First-principles data

crystal & space group & case & method & result \\
\hline
B2AsSb & P-4m2 & (001) in-plane biaxial strain of +2% & r2SCAN & theoretical minimum direct energy gap 0.808 eV \\
BAl3N4 & Cm & - & PBEsol & theoretical energy gap 3.9 eV \\